Ag7Mg (Fmmm) was studied in DFT-LDA, where its mean density of states in a window of roughly ±0.2 eV centred on E<sub>F</sub> equals 0.280 states/eV per atom. CFe<sub>2</sub>SnW (No. 123) (+2% (001) biaxial strain, out-of-plane dimension fixed) was studied in r²SCAN+rVV10, where its mean density of states in a window of roughly ±0.2 eV centred on E<sub>F</sub> equals 0.554 states/eV per atom, its spin polarization near the Fermi level equals -74.73 %, its maximum atom-resolved spin moment equals 2.294 Bohr magnetons, its orbital moment of the most magnetic element equals 0.087 Bohr magnetons, its strain energy E<sub>s</sub> equals 15.19 meV atom⁻¹ and its average in-plane stress (tensile positive) equals 8.734 GPa.